First-principles data

crystal, space group, case, functional, result
MoNbS₄, -, two-dimensional structure, BLYP, density of states within about 0.2 eV of the Fermi level 0.516 states/eV per atom
AlMo, #166, on the lattice of TiAl, revPBE, density of states within about 0.2 eV of the Fermi level 0.702 states/eV per atom; mean Fermi velocity 5.307 10⁵ m/s